DFT results

[LAK on r²SCAN geometries] Zn2SnO4 (P4122) with Ga on 12.5% of the Zn sites (3.1×10²¹ cm⁻³), periodic array of neutral dopants, site beside 6 O, at the undoped r2SCAN lattice, site symmetry 2, no spin-orbit coupling (remark: not checked against measurements; another form is close in energy, and other methods may prefer it): doping-induced conduction band edge shift (aligned at the host cores) = -0.252 eV, Bloch character retained by the conduction band edge = 98 %, percentage contribution of gallium to the conduction band minimum (CBM) = 5.4 %
[DFT-r2SCAN] Al-doped diamond (Fd-3m) with [Al] = 2.8×10²¹ cm⁻³ (1.56 at.% on C sites), periodic array of neutral dopants, at the undoped r2SCAN lattice, no spin-orbit coupling (remark: not checked against measurements; its carriers are neither clearly free nor bound): doping-induced conduction band edge shift (aligned at the host cores) = 0.079 eV, Bloch character retained by the conduction band edge = 93 %, percentage contribution of aluminum to the conduction band minimum (CBM) = 2.2 %, minority-minus-majority spin splitting of the conduction band minimum (CBM) = 0.005 eV